Simulation summary

Within r2SCAN+rVV10, the etch step (*O)3Si(CH3) + HF(g) + H2O(g) → (*O)3SiF + CH4(g) + H2O(g) (HF replacing CH3, with H2O as the proton's relay) on α-cristobalite SiO2(101) with 4.9 single silanols per nm² (1.63 nm² cell) is found to have a vacuum-aligned HOMO level of the starting slab of -7.98 eV and a vacuum-aligned LUMO level of the starting slab of -1.35 eV. The etch step (*Si)(*SiH)SiF2 + H2O2(g) → (*SiH)SiF2(OH) + *Si(OH) (H2O2 breaking the Si-Si back bond; once the site has reacted with 1 HF) on (110) surface of silicon with every outermost atom terminated by a single hydrogen atom (1.25 nm² surface cell) was studied in r2SCAN+rVV10 (remark: its k-points omit Γ, so the gap may be too wide), where its vacuum-aligned HOMO level of the starting slab equals -5.50 eV, its vacuum-aligned LUMO level of the starting slab equals -3.45 eV, its E_HOMO − E_vac of the slab (after the step, any gaseous product desorbed) equals -5.42 eV and its vacuum-referenced energy of the slab's lowest unoccupied state after reaction and desorption of any volatile product equals -3.33 eV. Within r2SCAN+rVV10, the reaction BCl3 → BCl2* + Cl* (dissociative adsorption) on bare β-Si3N4(0001) (1.50 nm² supercell) is found to have a vacuum-referenced highest occupied level of the unreacted slab of -6.21 eV, an E_LUMO − E_vac of the slab before reaction of -3.34 eV and a Δμ⊥ of the cell (outward), products adsorbed relative to the surface before the step of 0.24 e Å.